Computed values

In2AgAsS2(100) surface (I-4m2), terminated by In2AgAsS2 over In2AgAsS2, from the bulk band edges | HSE | ionization energy 5.7 eV
Mg9LaSr2(0001) surface (R-3m), terminated by half a plane of Mg over Sr | r²SCAN | tensile surface stress averaged over directions 0.7 N/m